{"formula": "InGaZnO₄ in the amorphous phase", "case": "Ga atom (bonded to 4 O; 3.34 Å from the defect) at an O vacancy holding two H (charge 0; as two H on metals; the missing O was bonded to 2 In and 1 Zn; nearest metals In at 2.0 Å, In at 2.4 Å, Zn at 3.2 Å, Ga at 3.3 Å and Ga at 3.6 Å)", "xc": "LAK on r²SCAN geometries", "remark": "such values missed their lab check; a learned potential made the glass", "quadrupole coupling C_Q of ⁷¹Ga [MHz]": 23.5}